Computed values

Formula, Symmetry, System, Theory, Remark, Result
4Hb-TaSe2, P63/mmc, "Ni substituting for Ta (site 2 of 2), 1 in 12", rVV10, doubtful, substitution energy 2.47 eV
trigonal Nb₁₀Sn₇, "P3̄1m, trigonal", "neutral native Nb interstitial (Nbᵢ), 34-atom cell, Sn-rich", r²SCAN, -, formation enthalpy 0.46 eV
InAlSe₃, -, "neutral Se vacancy (V_Se) (next to 3 Al) in a sheet, 45-atom cell", LDA, -, computed largest gap near EF 0.509 eV; computed energy gap between occupied and unoccupied states 0.509 eV
(110) tetragonal MoRuAl surface, "I4mm, tetragonal", 8.3 Å film, HSE12s, -, vacuum work function 4.63 eV
CaGeO₃ perovskite, "Pnma, orthorhombic", "Zn-for-Ca substitution (Zn_Ca), 12.5% Zn", HSE06, -, a 5.255 Å; unit cell dimension b 7.444 Å; c-axis lattice parameter 5.221 Å; mean distance between the dopant and its 8 nearest neighbours 2.435 Å; relative change in volume per atom -1.115 %
tetragonal BaPd₄BiP₂, "P4/mmm, tetragonal", "neutral antisite Pd on the P sublattice (Pd_P), 32-atom cell", r²SCAN, -, average nearest-neighbor outward relaxation at the defect site -0.115 Å; displacement d_max of the most displaced host atom 0.260 Å
trigonal Zr₇TaAu₂C₄As₂, "P3m1, trigonal", middle pair, PBEsol, "doubtful: the cell, or its vacuum, may be too small for this result", energy of the pair relative to the two isolated defects 0.023 eV
monoclinic PtNiCu₆, "C2/m, monoclinic", "neutral antisite Pt on the Cu sublattice (Pt_Cu) (next to 8 Cu, 3 Ni and 1 Pt), 32-atom cell, from the pure elements", PET-OMat-S (machine-learned potential), -, formation enthalpy -0.31 eV
tetragonal FePt₂Ni, "I4̄m2, tetragonal", -, r²SCAN+rVV10, -, E_f -0.23 eV atom⁻¹
tetragonal Ta₄CoP, "P4/mcc, tetragonal", -, r²SCAN+rVV10, -, density of electronic states g(E) within roughly 0.4 eV on either side of the Fermi level 0.644 states/eV per atom
tetragonal NbRuIr₂, "P4/mmm, tetragonal", -, r²SCAN, -, density of electronic states g(E) within roughly 0.4 eV on either side of the Fermi level 0.658 states/eV per atom
monoclinic Mo₂S₂SeTe, "Pm, monoclinic", "2D form, 1 layer", TASK, doubtful, ionisation energy 5.08 eV
Nb10SeO3, Amm2, -, HSE06+D3(BJ), -, computed band-gap energy 0.00 eV
monoclinic K₃Na₃Cd₃Sn₂PbS₁₂, "C2, monoclinic", -, TPSSh, -, computed band-gap energy 2.41 eV
tetragonal Pd₈Zn₂P, "P4/mmm, tetragonal", "Hg-for-Zn substitution (Hg_Zn), 1 in 8", HSEsol, -, density of electronic states g(E) within roughly 0.4 eV on either side of the Fermi level 0.393 states/eV per atom
HfTaS₂Se₂, -, 2D form, HISS, -, computed largest gap near EF 0.446 eV